1. gaseous Mo(C2H4), name: (ethylene)molybdenum: binary-encounter-Bethe (BEB) theory on G0W0 levels//ωB97X-D3(BJ) (remark: not checked against measurements) peak total electron-impact ionization cross section 14.4 Å², electron energy at the peak of the ionization cross section 62 eV
2. 4H-silicon carbide [P63mc, No. 186], Ti_Si–P_Si complex, in its lowest form at each charge: r2SCAN (remark: not checked against measurements) relaxation volume (charge 0) 4.4 Å³, slope of the formation energy with tensile biaxial strain in the (001) plane (charge 0) -175 meV/%, slope of the formation energy with tensile strain under uniaxial stress along [100] (charge 0, minimum over orientations) -106 meV/%, slope of the formation energy with tensile strain under uniaxial stress along [100] (charge 0, maximum over orientations) -52 meV/%
3. niobium carbide [Fm-3m, No. 225], V_Nb–F complex, F next to 5 Nb and 7 C, host C displaced off the lattice sites: r2SCAN (remark: not checked against measurements) binding energy of interstitial F to the vacancy (positive if they attract, without zero-point energy) 3.51 eV, binding energy of interstitial F to the vacancy (positive if they attract, with zero-point energy) 3.51 eV
4. oxygen vacancy near the interface between amorphous Al2O3 and SnO(001), 2.8 Å into the SnO from interface 2, at a site bonded to 4 Sn: HSE06+D3(BJ) (remark: one site in one model; this method missed its lab check) isotropic Sn-119 hyperfine coupling of the atom with the most spin (charge state +1) 204.2 MHz
5. amorphous Ga-Zn oxide (Ga:Zn = 1:2), O atom (bonded to 2 Ga and 1 Zn; 3.06 Å from the defect) at an O vacancy (charge 0; the missing O was bonded to 1 Ga and 3 Zn; nearest metals Zn at 1.5 Å, Ga at 1.7 Å, Zn at 2.2 Å, Zn at 2.2 Å and Zn at 3.3 Å): r2SCAN (remark: such values missed their lab check; a learned potential made the glass) quadrupole coupling C_Q of ¹⁷O 3.92 MHz, field-gradient asymmetry η 0.21
6. reconstructed clean β-Si3N4(0001), one impact of a neutral 15 eV Ar atom, incident along the normal, aimed at a point 0.1 Å from the middle of the widest gap between the top atoms, on a line that passes 0.24 Å from N 1.7 Å below the top and 1.54 Å from Si 1.9 Å below the top, slab at 0 K, depths below the host's highest atom, negative above it: r2SCAN molecular dynamics (remark: one trajectory, not a mean) depth of the projectile (at 1.3 fs) -1.69 Å, depth of the projectile (at 8.9 fs) -1.04 Å, depth of the projectile (at 16.8 fs) -0.39 Å, depth of the projectile (at 24.1 fs) 0.11 Å, depth of the projectile (at 28.2 fs) 0.30 Å, depth of the projectile (at 64.9 fs) 0.47 Å
7. α-AlF3(01-12), six-coordinated site, reaction Al* + 3 F* + 2 Zn(C2H5)2(g) → Al vacancy + AlF(C2H5)2(g) + 2 ZnF(C2H5)(g) at a top Al atom (originally bonded to 6 F), 1.92 nm² cell: r2SCAN+rVV10 (remark: this method missed its lab check on which materials etch) overall reaction energy per atom removed 7.13 eV
8. a-Ga-Zn-O (cation ratio Ga:Zn = 5:1), O atom (bonded to 2 Ga and 1 Zn; 3.65 Å from the defect) at an O vacancy (charge 0; the missing O was bonded to 3 Ga; nearest metals Ga at 1.2 Å, Ga at 1.7 Å, Ga at 2.6 Å, Ga at 3.1 Å and Ga at 3.1 Å): LAK on r2SCAN geometries (remark: such values missed their lab check; a learned potential made the glass; includes a lasting rearrangement of the glass) quadrupole coupling C_Q of ¹⁷O 4.93 MHz
9. an O vacancy with added 2 F near the interface of SiO2 on GaN(1-100), 0.7 Å into the amorphous SiO2 from interface 1: r2SCAN (remark: one site in one model; not checked against measurements) passivation reaction energy (negative if exothermic) exchanging atoms with F2 molecules (Fermi level at mid-gap of GaN) -8.02 eV, passivation reaction energy (negative if exothermic) from 2 HF, releasing H2 (Fermi level at mid-gap of GaN) -2.39 eV
10. AuSn [P63/mmc, No. 194], NiAs-type structure, in tension along [0001], other stresses relaxed: r2SCAN transverse strain (perpendicular to the load and to [2-1-10], at 10% tensile strain) -3.7 %
11. CuAu-I ordered InGaAs2, As_Ga, net spin 0 μB at charge +2 and 1 μB at charge +1: HSE06 (remark: such barriers missed their lab check, and real ones can be far lower) classical capture barrier from the configuration-coordinate curves (electron capture at charge +2) 0.05 eV, Marcus capture barrier (electron capture at charge +2) 0.05 eV, classical capture barrier from the configuration-coordinate curves (hole capture at charge +1) 0.02 eV, Marcus capture barrier (hole capture at charge +1) 0.02 eV
12. N at the Σ19 (116) symmetric tilt grain boundary about [1-10] in bcc W, one solute atom per 0.62 nm²: PBEsol (remark: only its sign in r2SCAN was checked against measurements) Rice-Wang change in the work of separation per solute atom (negative if embrittling) (solute left where the cleavage finds it) -0.25 eV
13. freestanding (011)-oriented HfO2 thin film 8 cation layers thick, cut from the ferroelectric orthorhombic Pca2_1 phase, polar axis c, 1×2 cell, with 3 × (OH⁻ added on the positive face and H⁺ added on the negative face) per 74 Å² cell: PBEsol on r2SCAN+rVV10 geometries (remark: not checked against measurements; includes the effect of the field from its faces' net charge; the bare film is only metastable; it may have no barrier to the lower form; only metastable) energy change from the bare film (per pair of charges put on the faces, taking up H2O, negative if favorable) -2.353 eV
14. reaction Mo(CH2CHCH2)Cp(CO)2* → Mo(CH2CHCH2)Cp(CO)* + CO* on Mo(110) precovered with 11.4 O per nm², 1.75 nm² cell: optB88-vdW//rev-vdW-DF2 (remark: the same calculation in rev-vdW-DF2 missed its lab check on clean surfaces' barriers; the layer rearranges into a higher form than its reference, and a lower one may exist; the layer has a lower arrangement that the search missed; only an estimate, as no saddle converged) activation barrier from the adsorbed reactant 1.21 eV
15. atomic Cl adsorbed on Al-terminated RuAl(100) precovered with 5.6 Cl per nm², 1.07 nm² cell: optB88-vdW//rev-vdW-DF2 (remark: the same calculation in rev-vdW-DF2 missed its lab check on clean surfaces; the search may have missed a lower arrangement of the layer) adsorption energy (negative if bound) -3.75 eV, change in adsorption energy from the clean surface (positive if weaker) 0.49 eV
16. sinoite (disilicon dinitride oxide), O_N–B_Si complex, in its lowest form at each charge: DD-r2SCAN (remark: not checked against measurements) transition level above valence band (+1/0) 0.91 eV, pressure coefficient of the transition level's height above the valence band (+1/0) 9 meV/GPa, pressure coefficient of the transition level's depth below the conduction band (+1/0) 54 meV/GPa
17. β-Ga2O3 [C2/m], Li on Ga's site next to N on O's site, charge +2, spin 1/2, on the Ga site with 4 O at a mean 1.84 Å and the O site with 3 Ga at a mean 1.87 Å, about C1 symmetry, nucleus: O with 1 N at 1.34 Å, 1 Li at 1.88 Å and 1 Ga at 2.15 Å, 1.34 Å from the atom with the most spin: HSE06 net p spin on the atom (in its PAW sphere) 0.145 electrons
18. layered hexagonal (held flat) ZnO with Mn on 8.33% of the cation sites, stress-free, one quasi-random Zn44Mn4O48 cell: HSE06 on r2SCAN+rVV10 geometries (remark: not checked against measurements; a structure has almost no gap, so the k-mesh may be too coarse) energy relative to the wurtzite phase 121.9 meV per formula unit
19. the reactant complex of the gas-phase ligand exchange ScBr3 + SiH2Cl2 → ScHBr2 + SiHBrCl2, singlet: PW6B95-D3(BJ)//ωB97X-D3(BJ) (remark: not checked against measurements) enthalpy at 298 K relative to the separated reactants -69.4 kJ/mol
20. amorphous InGaZnO4 with 6.9 OH per nm², band of the bend of OH bonded to In and Zr (the 2nd highest in wavenumber of 3 such; one mode per cell) at the reacting site after the step O-ZrCl3* + H2O → O-ZrCl2(OH)* + HCl (earlier: ZrCl4 binds at O-H and loses Cl as HCl), 1.2 nm² cell: r2SCAN+rVV10 (remark: such values missed their lab check in r2SCAN+rVV10; one small patch, and a learned potential made the glass; other bonds also changed, which the equation doesn't show; the product may have lower forms) harmonic wavenumber 888 cm-1, harmonic wavenumber with D in place of H 645 cm-1
21. amorphous In-Ga-Zn-O (In:Ga:Zn = 5:1:3), In atom (bonded to 6 O at 2.16 to 2.23 Å), defect-free, quenched sample 5: LAK on r2SCAN geometries (remark: such values missed their lab check, which had only other elements; a learned potential made the glass) quadrupole coupling C_Q of ¹¹⁵In 111 MHz
22. AlAs [F-43m], in tension along [210], other stresses relaxed: r2SCAN (remark: on a coarse k-mesh that may miss the band edges) band gap (at r2SCAN's highest stress) 0.00 eV
23. amorphous In-Ga-Zn-O (In:Ga:Zn = 2:2:1), O atom (of a hydroxyl; neighbours In at 2.17 Å (which has 5 O), In at 2.28 Å (6 O); H at 0.970 Å; 0.97 Å from the defect) at interstitial H (charge -1; as a hydroxyl; nearest metals In at 2.6 Å, Ga at 2.7 Å, In at 2.8 Å, Ga at 2.8 Å and In at 2.8 Å): r2SCAN (remark: not checked against measurements; a learned potential made the glass; metals trap two of the electrons, and in HSE06 such forms are almost never as stable as charge +1; includes a lasting rearrangement of the glass; without the cell's charged background, about 0.2 eV higher per unit of positive charge; with the core hole its sign may differ) initial-state O 1s binding-energy shift (relative to its element's mean in the defect-free film) 0.29 eV, initial-state O 1s binding-energy shift (relative to the same atom without the defect) 0.73 eV
24. GaN(10-10):NH2,H (one NH2 per top Ga, one H per top N) + 2.0 HCl nm⁻², removal of one surface atom as NH3(g), 0.99 nm² cell: RPBE//r2SCAN+rVV10 (remark: not checked against measurements; an upper bound) removal energy (at the easiest site found, with any ligands taken from the surface) 0.43 eV
25. the reaction cyclo[CH(SiI2)CHCHCHCH]* → cyclo[CH(SiI)CHCHCHCH]* + I* on Si/Ti-terminated Ti5Si3(0001): RPBE//rev-vdW-DF2 (remark: not checked against measurements; the surface itself rearranges; the program warned about an electronic state) reaction energy (each species adsorbed separately) -1.23 eV
26. RP-phase Sr5Ti4O13 co-doped with 1 Al and 1 Nb at the Ti site per 2 f.u., lowest arrangement found, stress-free, space group C2, the ideal Ruddlesden-Popper cell's axes a ≤ b: r2SCAN+rVV10 (remark: this method missed its lab check) soft-mode frequency along a 97 cm-1, soft-mode frequency along b 96 cm-1, soft-mode frequency along c 171 cm-1, soft-mode share of the ionic permittivity along a 0.26, soft-mode share of the ionic permittivity along b 0.25, soft-mode share of the ionic permittivity along c 0.20
27. Co(CO)3(NO)* dissociation to Co(CO)3* and NO* on Co–Si-terminated CoSi(100) with an adlayer of 20.5 Co atoms nm⁻², 1.17 nm² cell: optB88-vdW//rev-vdW-DF2 (remark: the same calculation in rev-vdW-DF2 missed its lab check on clean surfaces' barriers; an adsorbed state may be short-lived; it may split as it lands) activation barrier from the adsorbed reactant 0.21 eV
28. elementary step HCOOH* → COOH* + H* on F-covered Ir(211) with 12.8 preadsorbed F atoms per nm², 1.09 nm² cell: rev-vdW-DF2 (remark: this method missed its lab check on clean surfaces' barriers; the layer rearranges into a higher form than its reference, and a lower one may exist; the clean surface's value is doubtful) energy of the transition state less that on the clean surface, both relative to the gas 1.25 eV
29. pre-reaction complex of the gas-phase ligand exchange NiCl2 + GeH4 → NiHCl + GeH3Cl, triplet: r2SCAN-D4//ωB97X-D3(BJ) (remark: not checked against measurements) enthalpy at 298 K relative to the separated reactants -31.3 kJ/mol
30. aluminum nitride, Zr_Al–S_N complex, charge 0, spin 1, about C3v symmetry: HSE06 net spin on all the Al atoms 0.43 electrons, net spin on all the N atoms 0.39 electrons, net spin on all the S atoms 0.14 electrons, net spin on all the Zr atoms 1.04 electrons
31. a-In-Zn-O (cation ratio In:Zn = 1:2), O atom (bonded to 1 In and 3 Zn; 2.54 Å from the defect) at an O vacancy holding one H (charge -1; as H on metal; the missing O was bonded to 2 In and 2 Zn; nearest metals Zn at 1.9 Å, In at 1.9 Å, Zn at 2.4 Å, In at 2.6 Å and Zn at 3.0 Å): HSE06 on r2SCAN geometries (remark: such values missed their lab check; a learned potential made the glass; it may ionize in a larger cell; metals trap two of the electrons, and in HSE06 such forms are almost never as stable as charge +1) quadrupole coupling C_Q of ¹⁷O 2.97 MHz
32. tetragonal rutile tin dioxide, Cd_Sn, net spin 3 μB at charge +1 and 2 μB at charge 0, in a metastable form at charge 0: DD-r2SCAN mass-weighted displacement ΔQ between the charge states (+1/0) 1.25 amu^½ Å, largest displacement of an atom between the charge states (+1/0) 0.08 Å